Task: estimate the r2SCAN+rVV10 result for the neutral P self-interstitial in In3PAsSb [P-4m2] (24-atom cell, μi = μi(pure element)).
Answer: formation enthalpy 2.21 eV